Computed values

At the r²SCAN+rVV10 level, La2 Rh1 S1 (space group Cmcm) shows a heat of formation of -1.56 eV/atom. According to r²SCAN+rVV10, C13H6F5N (space group P-1) has a heat of formation of -0.35 eV/atom. According to r²SCAN+rVV10, C6H4CuN6O2 (space group P21/m) has a heat of formation of -0.07 eV/atom. According to r2SCAN, Sc3Ga4Ge2 (space group P-62m) has a heat of formation of -0.55 eV/atom. At the r2SCAN level, Fe1 Ti6 Zn1 (space group I4/mmm) shows a heat of formation of -0.05 eV/atom. According to r²SCAN+rVV10, Sn2 Sr1 Te4 (space group Cmcm) has a heat of formation of -0.68 eV/atom. According to r2SCAN, CmO2 (space group Fm-3m) has a heat of formation of -3.03 eV/atom. At the r²SCAN+rVV10 level, Se2 Sn1 Te3 Y6 (space group C2/m) shows a heat of formation of -1.65 eV/atom. According to r2SCAN, Au3 Ge1 V12 (space group Pmmm) has a heat of formation of -0.18 eV/atom. At the r2SCAN level, Co1 Cu1 La2 Zn1 (space group P21/m) shows a heat of formation of -0.11 eV/atom. According to r2SCAN, Sr3Au3Sn (space group C2/m) has a heat of formation of -0.76 eV/atom. According to r2SCAN, As1 Ca2 Ge3 Ni4 (space group P4mm) has a heat of formation of -0.61 eV/atom.